[RPBE] WNb2CN2 in #156, neutral oxygen interstitial, 24-atom cell: electronic DOS in a window of about ±0.4 eV centered on the Fermi energy = 0.191 states/eV per atom
[r2SCAN+D3(BJ)] PbF4 in I4/mmm, sheet, 1 layer (remark: doubtful): harmonic average of the effective mass of holes over crystal directions = 4.304 m₀
[r²SCAN] willemite-II Si3N4 in I-43d, C substituting for N, 12.5% C: total spin moment per cell = 1 μB, maximum local spin moment = 0.394 μB
[BLYP] ordered Cd0.5Zn0.5Se0.5Te0.5 in #156, bismuth-on-cadmium substitution (next to 4 Te), 1 in 8 (remark: doubtful: the moment doesn't fit the electron count, so bands are partly filled on this k-mesh): total spin moment per cell = 0.676 μB, maximum local spin moment = 0.171 μB
[MACE-MPA-0 (machine-learned potential)] Ge3C in #8, arsenic-on-germanium substitution (site 1 of 12), 1 in 36: energy of substitution = 0.72 eV
[GGA-PBEsol] ordered Cd0.5Zn0.5Al0.5Ga1.5O4 in #160: density = 6.002 g/cc, nearest-neighbor distance averaged over all atoms = 1.966 Å, lattice parameter a = 5.989 Å, c lattice constant = 14.48 Å, average distance d_avg from Ga to the 6 nearest atoms = 2.004 Å, average distance d_avg from Al to the 6 nearest atoms = 1.940 Å
[WC] TaZrB4 in #191, neutral tantalum vacancy, 24-atom cell: electronic DOS in a window of about ±0.4 eV centered on the Fermi energy = 0.130 states/eV per atom
[HSE] ordered Mg0.75Cd0.25F2 in #10, neutral fluorine vacancy (site 3 of 4), 24-atom cell (remark: doubtful): calculated widest DOS gap near the Fermi level E_F = 3.725 eV, calculated gap between the highest occupied and lowest unoccupied levels = 0.918 eV, total spin moment per cell = 0.998 μB, maximum local spin moment = 0.159 μB
[GGA-PBE] Pd2CuPAs in #25: electronic DOS in a window of about ±0.4 eV centered on the Fermi energy = 0.598 states/eV per atom, Cu3PAs–Pd3PAs mixing energy (Pmm2 endmembers as reference) = 7.702 meV per atom
[PW91] NbWS4, sheet: work function = 6.00 eV
[HSE06@PBE] Si2GeN4 in P21/m, (010) surface, 5.9 Å film: E_vac − E_CBM = 4.01 eV
[GGA-PBEsol] TiRuNiGa in P4mm: volume per atom = 13.2 Å³ per atom
[GGA-PBE] AgCu2Sn, (100) film, about 9 Å thick (on the ordered crystal's own axes), with Ta for the outermost Sn: electronic DOS in a window of about ±0.2 eV centered on the Fermi energy = 0.658 states/eV per atom
[r2SCAN+rVV10] ordered ZrS0.5Se1.5 in #8, neutral antisite selenium on the sulfur sublattice, 36-atom cell, from the pure elements (remark: doubtful: it includes the strain energy of another functional's geometry): defect formation energy = 0.44 eV
[r2SCAN+D3(BJ)-ATM] ordered GaP0.5Sb0.5 in #160, (11-20) facet, 8.3 Å film: calculated minimum direct energy gap = 1.478 eV
[DFT-LDA] CdMg3Te4 in Pm: formation energy per atom = -0.70 eV per atom
[revTPSS] PbBr2 in #136, (100) facet, 17.6 Å film: E_vac − E_CBM = 3.85 eV
[PET-OMat-S (machine-learned potential)] ZrSSe, Sb substituting for S in a sheet, 1 in 12: energy of substitution = 2.92 eV
[MACE-MPA-0 (machine-learned potential)] Cr2WTiC2 in #99: G_H = 143.5 GPa, E_VRH = 368.1 GPa, C11 = 476.7 GPa, C12 = 258.6 GPa, C13 = 142.5 GPa, C33 = 500.6 GPa
[GGA-PBEsol] CoMo2S4 in #12, (100) facet, 11.0 Å film: specific surface energy = 2.64 J/m^2
[GGA-PBE] ordered Ga0.6Al0.4As in #8, silicon-on-gallium substitution (site 2 of 2), 1 in 9 (remark: doubtful): energy of substitution = 1.41 eV
[GGA-PBEsol] HfSe2, neutral selenium vacancy in a sheet, under +1% of biaxial strain in its plane, 36-atom cell, Hf-rich (remark: doubtful): defect formation energy = 1.00 eV
[GGA-PBE] ordered Zr0.5Ti0.5N in #166, (11-20) facet, 6.3 Å film (remark: doubtful): electronic DOS in a window of about ±0.2 eV centered on the Fermi energy = 0.543 states/eV per atom
[r²SCAN] BiS2 in #12, (001) facet, 4.4 Å film: E_vac − E_CBM = 3.93 eV